DFT results

At the SOGGA11-X level, KRbCu$_{2}$C$_{4}$ in P4/mmm (1/1 SL) shows a calculated E$_{gap}$ of 4.87 eV. According to MS-B86bl, Ti2Nb2MoCo3 in P4mm (2 + 2 superlattice) has a calculated E$_{gap}$ of 0.00 eV. According to PBEsol+DMFT, NdCo₂Cd in Pmma, orthorhombic (remark: 4f levels left out) has a calculated E$_{gap}$ of 0.00 eV. At the HSEsol+SOC level, Nb$_{2}$S$_{3}$ in P2$_{1}$/m shows a calculated E$_{gap}$ of 0.00 eV. At the rSCAN level, Hf$_{3}$N in R-3c shows a calculated E$_{gap}$ of 0.00 eV. At the LDA level, Hf2Au2InGa in R3m (1 + 1 superlattice) shows a calculated E$_{gap}$ of 0.46 eV. At the HSE06 level, CoIr$_{2}$Si$_{2}$ in P-3m1 shows a calculated E$_{gap}$ of 0.00 eV. At the HSE06@PBE level, a two-dimensional structure of WSTe (parallel-stacked bilayer, S on top of W) shows a calculated E$_{gap}$ of 0.61 eV.